At the r²SCAN level, the palladium gallium oxide PdGaO2 (P63/mmc, No. 194) shows a D(E) averaged from about 0.2 eV below to about 0.2 eV above EF of 0.113 states/eV per atom.